DFT results

We ran rev-vdW-DF2 on the RhCl/Rh(211) adsorption system and found that its nearest-neighbour distance from adsorbate Rh to surface Rh is 2.54 Å, its smallest bond length between Cl of the adsorbate and Rh of the surface is 2.45 Å and its Rh–Cl bond length in the adsorbate is 2.42 Å.